Simulation summary

When an isolated slab with 6 metal-atom layers built from bulk ferroelectric Pca21 HfO₂ in the (001) orientation (polar axis c, with 1 H2O taken up on each face per 26 Å² cell, faces named by its polarization as cut) is calculated with r2SCAN+rVV10 (remark: not checked against measurements; the film left that phase as it relaxed, and what it became depends on the search), the surface excess energy per unit area relative to the parent crystal and gaseous H₂O at 0 K, averaged over both sides is 0.975 J m⁻² and the E_form from bulk monoclinic P21/c and free molecular H₂O at 0 K is 310.6 meV per cation. When the band of the symmetric Mo-Cl stretch of Cl bonded to Mo (one mode per cell) at the reacting site before the step O-MoCl4* + NH3 → O-MoCl3(NH2)* + HCl (earlier: MoCl5 binds at O-H and loses Cl as HCl) on SiO₂(101) (α-cristobalite, 4.9 single silanols/nm²) (1.6 nm² cell) is calculated with rev-vdW-DF2 (remark: not checked against measurements), the IR intensity per cell with the field normal to the surface is 18 km/mol. We ran LDA on wurtzite-type AlN with yttrium substituted on 33.3% of the cation sites (stress-free, one quasi-random Al32Y16N48 cell, lowest unconstrained path found for polarization reversal in 48 formula units) (remark: not checked against measurements) and found that its ferroelectric switching barrier is 31.7 meV per formula unit. When Ce-doped tetragonal Hf₀.₅Zr₀.₅O₂ (P42/nmc) with 6.25% of the cation sites substituted (clamped to the polar phase's (111) plane at +3% biaxial strain, in its own lowest orientation, one quasi-random Hf15Zr15Ce2O64 cell) is calculated with r2SCAN+rVV10 (remark: this method missed its lab check; the tetragonal cell is distorted, and is tetragonal only on average), the relative energy with respect to the ferroelectric Pca2_1 film is -0.6 meV per formula unit.